First-principles data

## WC [R3m], neutral C vacancy (site 1 of 2), 28-atom cell
rev-vdW-DF2 results
mean outward relaxation of the nearest neighbours around the defect: -0.022 Å
largest atomic shift in the host crystal: 0.080 Å

## NbSb2 [C2/m]
PBEsol results
remark: doubtful
density of states N(E) averaged over approximately EF ± 0.2 eV: 0.160 states/eV per atom

## Sn2S3Se [Cm], atomically thin sheet, 1-layer-thick film
PBE0@PBE results
remark: doubtful
IP: 7.1 eV

## BiSbSe2Te, atomically thin sheet
PBEsol results
a: 4.127 Å
unit cell dimension b: 7.165 Å
z_max − z_min of the atomic positions: 7.216 Å

## W3NbSe7S [Pm]
r2SCAN results
calculated VBM–CBM gap: 0.0 eV

## AuCuIn4 [I422], (100) surface, 10.2 Å film
PBEsol results
remark: doubtful
density of states N(E) averaged over approximately EF ± 0.2 eV: 0.505 states/eV per atom

## SiGe [P21/m], Ga substituting for Si (next to 1 Ge and 3 Si), under -1.2% of biaxial strain in the (001) plane ({110} on the underlying cubic axes), 6.25% Ga
PBE results
a: 5.532 Å
unit cell dimension b: 3.925 Å
lattice constant c: 8.016 Å
average nearest-neighbor distance at the 4-coordinate dopant site: 2.424 Å
per-atom volume change ΔV/V0: 0.322 %

## ZrBe5 [P6/mmm], neutral Zr vacancy defect, 54-site supercell
PBE results
density of states N(E) averaged over approximately EF ± 0.4 eV: 0.296 states/eV per atom